Simulation summary

Task: estimate the HSE06 ΔSCF on r²SCAN+rVV10 geometries result for a surface N atom (bonded to Si, and to Mo of the adsorbate; accepting an H bond from N; 0.1 Å below the adsorbate-free surface's top heavy atom) beside the adsorbed product of the step N-H* + MoF6 → N-MoF5* + HF on β-Si3N4(0001) surface with 6.0 NH2 and 6.0 NH groups per nm² (coverage = 0.67/nm2) (remark: its lab check passed, but had no case like this; the product may have lower forms; less sure, as electrons probably drifted into a level that the hole pulls down).
Answer: binding energy E_b of the nitrogen 1s level with respect to the vacuum level of the surface without adsorbates (calibrated to one measured line) 400.81 eV and ΔE_B(N 1s) relative to the substrate line 0.38 eV

Task: estimate the PBEsol ΔSCF on r²SCAN+rVV10 geometries result for an N atom (in C6H18N3Zr; bonded to 2 C and Zr) of the adsorbed product of the step O-H* + Zr(NMe2)4 → O-Zr(NMe2)3* + HNMe2 on hydroxyl-terminated wurtzite ZnO(0001) with bridging OH at a surface density of 5.6 nm⁻² (coverage = 0.92/nm2) (remark: its lab check passed, but had no case like this; the slab has an unscreened polarization field; the slab's own field lowers the top's lines by roughly 0.2 eV against the substrate's; the product may have lower forms).
Answer: binding energy E_b of the nitrogen 1s level with respect to the vacuum level of the surface without adsorbates (calibrated to one measured line) 401.25 eV

Q: What does r²SCAN ΔSCF on r²SCAN+rVV10 geometries give for an N atom (in H3N2; bonded to 2 H and N, and to Ru of the surface) of the adsorbed product of the step N2H4 → NHNH2* + H* (N2H4 dissociates at a bond to H) on O(2×2)/Ru(0001) surface with hcp-site O at 1/4 ML coverage (coverage = 0.99/nm2) (remark: the product may have lower forms)?
A: The binding energy of the N 1s photoemission line (zero at the Fermi level, calibrated using one measured line) is 400.58 eV.

Q: What does RPBE ΔSCF on r²SCAN+rVV10 geometries give for an N atom (bonded to H, C and Si) of intact adsorbed SiH2(NHtBu)2 on Si-terminated bare CoSi2(111) surface (outermost trilayer Si-Co-Si) (coverage = 0.91/nm2) (remark: its lab check passed, but had no case like this; at best metastable, as a reacted form is lower)?
A: The binding energy of the N 1s photoemission line (zero at the Fermi level, calibrated using one measured line) is 398.15 eV.